Computed values

| compound | system | method | remark | result |
|---|---|---|---|---|
| splitting of surface-bound Al(CH₃)₂Cl into surface-bound Al(CH₃)₂ and Cl on the Al/Ni-terminated (110) face of NiAl already carrying 3.2 CH₂CHCH₂ adsorbates per square nanometer | 0.94 nm² of surface per periodic cell | harmonic transition-state theory on rev-vdW-DF2 | this method missed its lab check on clean surfaces' barriers; the saddle has no imaginary mode on a rigid slab; may be too fast, as any rise to the separated fragments isn't counted | log10 of the forward rate constant in s⁻¹ (200 °C) 6.8; log10 of the forward rate constant in s⁻¹ (300 °C) 7.9; log10 of the forward rate constant in s⁻¹ (400 °C) 8.6; log10 of the reaction probability per collision from the gas (300 °C, if the layer doesn't block it) -1.7 |
| elementary step SiH₂Cl₂(ads) → SiH₂Cl(ads) + Cl(ads) on Ni-terminated δ-Ni₂Si(100) (cell axes b < a < c) at Ni precoverage of 22.9 nm⁻² | 1.05 nm² of surface per periodic cell | harmonic transition-state theory on r2SCAN+rVV10//rev-vdW-DF2 | the same calculation in rev-vdW-DF2 missed its lab check on clean surfaces' barriers; may include the slab's own magnetism; an adsorbed state may be short-lived; it may split as it lands; the path may rise further; only an estimate, as no saddle converged; further bonds break past the saddle | log10 of the forward rate constant in s⁻¹ (200 °C) 12.0; log10 of the forward rate constant in s⁻¹ (300 °C) 12.0; log10 of the forward rate constant in s⁻¹ (400 °C) 12.1 |
| reaction Ru(PhEt)(chd)* → Ru(cyclo[C(CH2CH2)CHCHCHCHCH])(chd)* + H* on Ru(10-15) precovered with 1.2 PhEt per nm² | 1.69 nm² cell, PhEt: ethylbenzene, chd: 1,3-cyclohexadiene | harmonic transition-state theory on RPBE//rev-vdW-DF2 | an adsorbate's ring lies on the surface, and has nearly left its metal; may be too fast, as any rise to the separated fragments isn't counted | log10 of the forward rate constant in s⁻¹ (200 °C) 0.8; log10 of the forward rate constant in s⁻¹ (300 °C) 2.8; log10 of the forward rate constant in s⁻¹ (400 °C) 4.3 |
| reaction Rh(hfac)(CO)2* → Rh(CO)2* + hfac* on Rh(111) precovered with 7.6 O per nm² | 1.57 nm² cell, hfac: hexafluoroacetylacetonate | harmonic transition-state theory on optB88-vdW//rev-vdW-DF2 | the same calculation in rev-vdW-DF2 missed its lab check on clean surfaces' barriers; the layer rearranges into a higher form than its reference, and a lower one may exist; the layer has a lower arrangement that the search missed; the barrier may be too high, as the path starts above the reactants' lowest state; the search may have missed a lower arrangement of the layer; may be too fast, as any rise to the separated fragments isn't counted | log10 of the forward rate constant in s⁻¹ (200 °C) -14.5; log10 of the forward rate constant in s⁻¹ (300 °C) -9.7; log10 of the forward rate constant in s⁻¹ (400 °C) -6.3 |